* ZrS₂ [P4₂/nmc, tetragonal]: PET-OMat-S (machine-learned potential) (remark: doubtful: it includes the strain energy of another functional's geometry) energy per atom referenced to the P21/c structure 154.5 meV atom⁻¹
* tetragonal ZrO₂: rigid-ion Morse (force field) (remark: doubtful: this method may have relaxed the cell to another structure than the given one) energy per atom referenced to the P21/c structure 12.64 meV atom⁻¹
* cubic HfO₂ [Fm3̄m, cubic]: DFT (LDA) (remark: doubtful: it includes the strain energy of another functional's geometry) energy per atom referenced to the P21/c structure 58.97 meV atom⁻¹
* Se [R3̄, rhombohedral]: DFT (LDA) (remark: doubtful: it includes the strain energy of another functional's geometry) energy per atom referenced to the P21/c structure -25.28 meV atom⁻¹
* WCaSr₂O₆ [Fm3̄m, cubic]: DFT-PBE (remark: doubtful: it includes the strain energy of another functional's geometry) energy per atom referenced to the P21/c structure 58.71 meV atom⁻¹
* NaSb [P6₃/mmc, hexagonal]: MS2 (remark: doubtful: it includes the strain energy of another functional's geometry) energy per atom referenced to the P21/c structure 750.0 meV atom⁻¹
* columbite TiO₂: DFT-PBE energy per atom referenced to the P21/c structure -37.30 meV atom⁻¹
* ZrSe₂ [Pca2₁, orthorhombic]: DFT-r2SCAN energy per atom referenced to the P21/c structure 40.36 meV atom⁻¹
* YNa₃Cl₆ [Fm3̄m, cubic]: DFT-PBEsol energy per atom referenced to the P21/c structure 137.9 meV atom⁻¹
* WO3 [P4/nmm]: DFT-PBE energy per atom referenced to the P21/c structure 4.27 meV atom⁻¹
* Bi₂O₃ [P3̄m1, trigonal]: DFT-PBEsol energy per atom referenced to the P21/c structure 54.22 meV atom⁻¹
* Ca₂GeO₄ [P6₃mc, hexagonal]: DFT-PBE (remark: doubtful: it includes the strain energy of another functional's geometry) energy per atom referenced to the P21/c structure 260.3 meV atom⁻¹